Simulation summary

Q: What does LDA give for magnesium orthovanadate (Mg3V2O8) (space group Cmce, orthorhombic) (remark: doubtful: it includes the strain energy of another functional's geometry)?
A: The E_form is -2.91 eV/atom.

Task: estimate the HSE06 result for Au7Cu2 (space group P-62m) (remark: doubtful: it includes the strain energy of another functional's geometry).
Answer: E_form 0.00 eV/atom

Task: estimate the SevenNet-0 (machine-learned potential) result for Bi2Ca5O2 (space group P4/mmm, tetragonal).
Answer: E_form -1.80 eV/atom

Q: What does vdW-DF-cx give for MgLa2Al (space group P4/mmm) (remark: doubtful: it includes the strain energy of another functional's geometry)?
A: The E_form is -0.23 eV/atom.

Task: estimate the OFR2 result for ordered Ti4Sn0.5Ge0.5N2O (space group Imm2, orthorhombic) (remark: doubtful: it includes the strain energy of another functional's geometry).
Answer: E_form -1.76 eV/atom

Task: estimate the LDA result for a sheet of CrClBr2 (space group C2/m) (1 layer) (remark: doubtful: it includes the strain energy of another functional's geometry).
Answer: E_form -1.11 eV/atom

Q: What does PBEsol give for CO5Sc5 (space group C2/m, monoclinic)?
A: The E_form is -2.94 eV/atom.

Task: estimate the PBEsol result for YbGd2In3 (space group P-3m1).
Answer: E_form -0.53 eV/atom